## molybdenum on W sites in the tetragonal WSi<sub>2</sub>(110) / Ti-terminated TiN(111) coincidence interface, solute at the most compressed of the W sites, 0.71 nm² of interface per solute, matching 4:9 surface unit cells, rotated 0.2°, TiN at 1.2% and 0.4% strain
r2SCAN results
remark: not checked against measurements; an idealized interface, with no sites tried inside the TiN
ΔE<sub>seg</sub> from a substitutional site in bulk WSi<sub>2</sub> (negative = attractive): 0.00 eV

## WSi<sub>2</sub> (C11b), (112)[1-10] symmetric tilt GB, Cu on W site, areal solute density 1/0.82 nm⁻²
RPBE results
remark: not checked against measurements
minimum segregation energy over all sites, relative to a substitutional site in bulk WSi<sub>2</sub> (negative if bound): -0.33 eV